With DFT-PBE, we obtain for rhombohedral KPa4Sb5 (R-3m) a net moment of 0.0 μB/atom.
Calculations on cubic Pt2ZrSn (Fm-3m) with DFT (r2SCAN) yield a net moment of 0.0 μB/atom.
Calculations on monoclinic NbOCl3 (niobium oxytrichloride) (C2/c) with r2SCAN+rVV10 yield a net moment of 0.0 μB/atom.
With r2SCAN+rVV10, we obtain for rhombohedral BaPb4Cl10 (R-3m) a net moment of 0.0 μB/atom.
Calculations on tetragonal ordered ZnTe0.2Se0.8 (I-4) with r2SCAN+rVV10 yield a net moment of 0.0 μB/atom.
With DFT (r2SCAN), we obtain for orthorhombic perovskite SmRhO3 (remark: 4f moments left out) a net moment of 0.0 μB/atom.
With DFT (r2SCAN), we obtain for rhombohedral Ra3Pd8 (R3m) (remark: the magnetic order is undecided) a net moment of 0.0 μB/atom.
With DFT (r2SCAN), we obtain for TiAs2 (Pnnm) a net moment of 0.0 μB/atom.
With DFT (r2SCAN), we obtain for orthorhombic Er2Ni2Pb (Cmmm) (remark: 4f moments left out) a net moment of 0.0 μB/atom.
With DFT (r2SCAN), we obtain for hexagonal LiPt3P (P-62m) a net moment of 0.0 μB/atom.
With r2SCAN+rVV10, we obtain for defect chalcopyrite HgIn2Te4 (I-4) a net moment of 0.0 μB/atom.
Calculations on La3Sc2Ge3 (P4/mmm) with DFT (r2SCAN) (remark: the magnetic order is undecided) yield a net moment of 0.1 μB/atom.